tetragonal BaGeRu2Sc2Ti [P4/nmm]; r²SCAN; K0 66 GPa
orthorhombic CO32Sc7TiV7 (101) surface [Fmm2]; r²SCAN; surface energy γ 0.73 J/m2